First-principles data

a 5-atom Zn cluster on monolayer MoSe2, unreacted with the surface by rev-vdW-DF2 (remark: the same calculation in r2SCAN+rVV10 missed its lab check; a larger cell may hold a lower, longer shape) => heaped or upright minus flat-lying energy difference 0.07 eV
clean m-WO3(001) surface with an adsorbed Rh_3 cluster, no reaction with the surface by r2SCAN+rVV10 (remark: this method missed its lab check; an atom lies within the surface; the flat form isn't level) => heaped or upright minus flat-lying energy difference 0.56 eV
supported Nb_4 cluster on θ-TaN(0001) terminated by a complete NH layer at the next N positions, no reaction with the surface by GGA-PBEsol (remark: the same calculation in r2SCAN+rVV10 missed its lab check; a larger cell may hold a lower, longer shape; rests on an intact structure that is metastable against reacting with the surface; an idealized termination) => heaped or upright minus flat-lying energy difference -3.48 eV